Computed values

- the gas-phase dissociative ionization e⁻ + HfCl2(NH3) → HfCl2⁺ + NH3 + 2 e⁻: CCSD(T)//ωB97X-D3(BJ) (remark: not checked against measurements) 0 K thermochemical limit for the reaction 8.38 eV